Calculated properties

PET-OMat-S (machine-learned potential) predicts that Sn4Cd2SeTe5 (P3m1) (on the lattice of Sn4Ge2SeTe5) (remark: without LO-TO splitting) has a highest zone-center phonon of 138 cm-1. rVV10 predicts that TiAs2O6Cl2 (P-3) has an electron effective mass of 2.24 m_e. r²SCAN predicts that As2 Ge1 Mg1 O8 (C2/m) has a density of 4.601 g/cm³, a mean distance to the nearest neighbour of 1.720 Å, a lattice constant a of 7.917 Å, a lattice constant b of 5.366 Å, a lattice constant c of 6.369 Å and a β of the conventional cell of 91.20 °. r²SCAN predicts that Cd2 Pb4 Se3 Te3 (Cm) (remark: without LO-TO splitting) has a highest zone-center phonon of 139 cm-1. TM gives the potassium hafnium hydride K$_{2}$HfH$_{6}$ (P-62m) (+1% biaxial strain in the (0001) plane) a volume of 12 Å³/atom. GGA-PBEsol predicts that the scandium niobium carbide ScNbC$_{2}$ (R-3m) has a resistivity at 300 K of 21 μΩ cm. BEEF-vdW predicts that intermetallic CoIrAg (I4mm) (on the lattice of CoNiAg) has a density of states within about 0.2 eV of the Fermi level of 1.113 states/eV per atom, a mean Fermi velocity of 2.954 10⁵ m/s, a spin polarisation near the Fermi level of -12.69 % and a largest spin moment on one atom of 1.562 μB. WC predicts that V2W3CN4 (P3m1) has a calculated band gap of 0.0 eV. r²SCAN predicts that the hafnium tin oxide Hf$_{3}$SnO$_{8}$ (P2) has a volume of 12 Å³/atom. HSE predicts that intermetallic GdIr$_{2}$Ga$_{2}$ (I4/mmm) (+1% uniaxial strain along [001]) (remark: without LO-TO splitting) has a highest zone-center phonon of 259 cm-1. PET-OMAD-S (machine-learned potential) gives the scandium zinc aluminum oxide ScZnAlO$_{4}$ (R3m) a volume of 11 Å³/atom. HSE06+D3(BJ) gives As3PO4F4 (P1) a calculated band gap of 5.2 eV.